Simulation summary

When O incorporated on the C sublattice paired with As incorporated on the Si sublattice in 4H-SiC (4H polytype, charge +2, spin 1/2, on the hexagonal site of C and the quasi-cubic site of Si, about Cs symmetry, nucleus: Si with 4 C at 1.87 to 1.89 Å, 2.98 Å from the atom with the most spin) is calculated with PBEsol on HSE06 geometries (remark: the isotropic part lacks core polarization), the Fermi-contact hyperfine coupling a for silicon-29 is -19.0 MHz and the ²⁹Si anisotropic HFCC A_aniso (A∥ = A_iso + 2A_aniso) is -3.04 MHz.
When Pt on Si's site next to interstitial O in diamond cubic Si (space group Fd-3m) (charge +1, spin 1/2, about Cs symmetry, nucleus: Si with 4 Si at 2.35 to 2.37 Å, 6.03 Å from the atom with the most spin, mean of 2 alike) is calculated with r²SCAN on HSE06 geometries (remark: probably depends on the cell's size; the isotropic part lacks core polarization), the Fermi-contact hyperfine coupling a for silicon-29 is -9.87 MHz and the ²⁹Si anisotropic HFCC A_aniso (A∥ = A_iso + 2A_aniso) is -2.75 MHz.
We ran PBEsol on HSE06 geometries on an O interstitial in alpha-quartz SiO2 (charge -1, spin 1/2, about C1 symmetry, nucleus: Si with 5 O at 1.64 to 1.80 Å, 1.7 Å from the atom with the most spin) (remark: the isotropic part lacks core polarization) and found that its Fermi-contact hyperfine coupling a for silicon-29 is 35.3 MHz and its ²⁹Si anisotropic HFCC A_aniso (A∥ = A_iso + 2A_aniso) is -1.31 MHz.
We ran PBEsol on HSE06 geometries on interstitial C in zinc-blende Si0.5Ge0.5 (an ordered alloy, charge -1, spin 1/2, about Cs symmetry, nucleus: Si with 4 Ge at 2.38 to 2.40 Å, 5.74 Å from the atom with the most spin, mean of 4 alike) (remark: the isotropic part lacks core polarization) and found that its Fermi-contact hyperfine coupling a for silicon-29 is -20.5 MHz and its ²⁹Si anisotropic HFCC A_aniso (A∥ = A_iso + 2A_aniso) is -1.15 MHz.
When P on N's site in beta-Si3N4 (space group P63/m) (charge +1, spin 1/2, on the N site with 3 Si at a mean 1.73 Å, about C3h symmetry, nucleus: Si with 4 N at 1.72 to 1.73 Å, 4.38 Å from the atom with the most spin, mean of 6 alike) is calculated with PBEsol on HSE06 geometries (remark: this charge is never the stable one; the isotropic part lacks core polarization), the Fermi-contact hyperfine coupling a for silicon-29 is -0.83 MHz and the ²⁹Si anisotropic HFCC A_aniso (A∥ = A_iso + 2A_aniso) is -0.24 MHz.
We ran PBEsol on HSE06 geometries on a Si vacancy paired with F incorporated on the O sublattice in sinoite (Si2N2O) (charge -1, spin 1, about C1 symmetry, nucleus: Si with 1 O at 1.63 Å and 3 N at 1.69 to 1.74 Å, 1.69 Å from the atom with the most spin) (remark: the isotropic part lacks core polarization) and found that its Fermi-contact hyperfine coupling a for silicon-29 is 11.1 MHz and its ²⁹Si anisotropic HFCC A_aniso (A∥ = A_iso + 2A_aniso) is -1.09 MHz.